Computed values

Calculations on Al40Sc23AsO96 [C222] with r2SCAN meta-GGA yield a cell volume per atom of 9.9 A^3/atom.
With r2SCAN+rVV10, we obtain for the (10-1) surface of Sb3Te2S2 [C2/m] an ionization potential (IP) of 4.54 eV.
Calculations on Ga7Cu8YO16 [C2/m] with DFT (PBEsol) yield a density ρ of 6.12 g cm⁻³ and an energy relative to competing phases of 45 meV per atom.
Calculations on Bi16Al31FeSb16 [C2] with r2SCAN+rVV10 yield a computed energy band gap of 0.55 eV.
With PET-MAD, on structures that it relaxed and DFT didn't, we obtain for the (111) facet of C15 Ni2Ca (remark: on (111), O next to Ca, H to Ca and Ni) an energy barrier for H2O(ads) dissociation from a machine learning force field (MLFF), with structures optimised by the same model of 0.13 eV and an ETS for H2O dissociation (relaxed and evaluated with an ML potential) of -0.88 eV.
With r2SCAN meta-GGA, we obtain for a C_i center in YGe64 [P-43m] (remark: with the framework broken) a C–host binding energy for a single guest atom of -2.02 eV.
With r2SCAN meta-GGA, we obtain for Zr4C3Bi [P6_3/mmc] a cell volume per atom of 15.8 A^3/atom.
With RPBE, we obtain for the (100) facet of Pd3Te4 [C2/m] a RPBE Ead(CO) of -0.01 eV, a RPBE Ead(COOH) of 0.49 eV and an E_ads(CO) − E_ads(COOH) (RPBE) of -0.50 eV.
With r2SCAN meta-GGA, we obtain for Ta2Mg3O8 [C2/c] a B0 of 110 GPa.
Calculations on Lu3Co2Al3 [Cmcm] (pair: Al Co) with a learned potential yield a lowest two-atom swap energy from a machine-learned potential (MLIP-relaxed cells, no DFT relaxation) of 0.54 eV and a machine-learned potential energy difference, lowest competing ordering minus the given structure, in cells relaxed by that potential and not by DFT (smallest cells, or any size if clearly below that structure) of 13 meV per atom.
Calculations on NbLuSr2O6 [P2_1/c] with r2SCAN meta-GGA yield a modulus of rigidity of 84 GPa and a tensile modulus of 213 GPa.
With r2SCAN meta-GGA, we obtain for the (103) facet of Ti5Si2Sb [I4/mcm] a surface formation energy of 1.98 J/m2.